Simulation summary

compound & symmetry & case & theory & calculated band gap [eV] \\
\hline
MgCdAt4 & P2221 & 4 + 4 superlattice & HSE06 & 2.87 \\
BaSr3In4As2P2 & I4mm & 1 + 1 superlattice & HISS & 0.00 \\
ordered Hf$_{0.5}$Zr$_{0.5}$O$_{2}$ & Pm, no. 6 & m/n superlattice, m = 1, n = 1 & PBEsol & 3.53 \\
YInAl$_{2}$ intermetallic & P4/mmm, no. 123 & - & HSE06 & 0.00 \\